First-principles data

With r2SCAN, we obtain for Ba2ZnPoO6 (Fm-3m) a density of 7.49 g/cm3, a ΔE vs. competing phases of -42 meV per atom and an atomisation energy per atom of 4.47 eV per atom.

With r²SCAN+D4, we obtain for GaAlIr2Te8 (P2) a density of 8.12 g/cm3, a ΔE vs. competing phases of 77 meV per atom and a total DOS at the Fermi energy of 0.36 per eV per atom.

With r2SCAN, we obtain for Hf3Sn2CN (P21/m) a density of 11.20 g/cm3, an atomisation energy per atom of 6.36 eV per atom and a total DOS at the Fermi energy of 0.48 per eV per atom.

With r2SCAN, we obtain for MgTa2O6 (magnesium tantalate) (Pbcn) a density of 7.70 g/cm3, a ΔE vs. competing phases of 50 meV per atom and an atomisation energy per atom of 6.94 eV per atom.

With r²SCAN+rVV10, we obtain for Cs2Ba4Ag2Au21 (R-3m) a density of 12.48 g/cm3, a ΔE vs. competing phases of 45 meV per atom, an atomisation energy per atom of 3.72 eV per atom and a total DOS at the Fermi energy of 0.44 per eV per atom.

With r2SCAN, we obtain for Ge5TeSe4 (Cm) a density of 5.40 g/cm3 and an atomisation energy per atom of 3.31 eV per atom.

With r2SCAN, we obtain for LiSbO2 (C2/c) a density of 4.16 g/cm3 and an atomisation energy per atom of 4.13 eV per atom.

Calculations on Ba3IrO6 (P21/c) with r2SCAN yield a density of 6.91 g/cm3, a ΔE vs. competing phases of -8 meV per atom and an atomisation energy per atom of 5.25 eV per atom.